Rh(CH$_{2}$CHCH$_{2}$)$_{3}$* → Rh(CH$_{2}$CHCH$_{2}$)$_{2}$(CH$_{2}$CHCH)* + H* on Rh(211) precovered with 7.3 CO/nm² (simulation cell of 1.78 nm² in the surface plane) was studied in harmonic transition-state theory on optB88-vdW//rev-vdW-DF2 (remark: the same calculation in rev-vdW-DF2 missed its lab check on clean surfaces' barriers; an adsorbed state may be short-lived; the barrier may be too high, as the path starts above the reactants' lowest state; may be too fast, as any rise to the separated fragments isn't counted), where its log10 k$_{fwd}$ (s⁻¹) at 200 °C equals 2.2, its log10 k$_{fwd}$ (s⁻¹) at 300 °C equals 4.0 and its log10 k$_{fwd}$ (s⁻¹) at 400 °C equals 5.3.
Within harmonic transition-state theory on r²SCAN+rVV10//rev-vdW-DF2, N$_{2}$O* → NO* + N* on Mo(110) precovered with 2.9 (CH$_{3}$)$_{3}$CN/nm² (simulation cell of 1.75 nm² in the surface plane) (remark: the same calculation in rev-vdW-DF2 missed its lab check on clean surfaces' barriers; an adsorbed state may be short-lived; it may split as it lands) is found to have a log10 k$_{fwd}$ (s⁻¹) at 200 °C of 12.7, a log10 k$_{fwd}$ (s⁻¹) at 300 °C of 12.8 and a log10 k$_{fwd}$ (s⁻¹) at 400 °C of 12.8.